Calculated properties

Y2Sc3In2N7 in R3m | DFT-r2SCAN | electron effective mass 0.50 m0
CuHg2AlSe4 in I-4 | DFT-r2SCAN | D_calc 6.644 g cm⁻³ | avg. NN distance r_NN 2.479 Å | unit-cell edge length a 5.915 Å | length of lattice vector c 11.54 Å | avg. NN distance at the Se site (4 neighbors) 2.548 Å
CsK2BiF6 in R3 | DFT-HSE06 | calculated direct gap E_g,dir 6.266 eV
HgIn4Sb4S in R3m, uniaxial [1-100] strain of +2%, laterally clamped | DFT-HSE06 | calculated direct gap E_g,dir 0.151 eV | strain-induced change in total energy 2.234 meV per atom | axial stress under uniaxial loading (tensile positive) 1.060 GPa
Sr6ZrO8 in Fm-3m | DFT-r2SCAN | min. optical phonon freq. at Γ (imag. as negative) 70.00 cm-1 | average ε_∞ 3.387 | long-wavelength refractive index n_∞ averaged over polarisation directions 1.841 | birefringence n_∥ − n_⊥ relative to the optic axis 0.000
La2Rh4Zn5In in Cmmm | DFT-PBEsol | mean atomic volume 17.7 Å³/atom
Sr2Cu3Ge in R-3m, lattice parameters set to Sr2Pd3Ge values | optB88-vdW | electronic DOS in a window of about ±0.2 eV centered on the Fermi energy 0.434 states/eV per atom
CaZnP in C2/m | PET-MAD-S 1.6+D3(BJ) (machine-learned potential) | incompressibility 61 GPa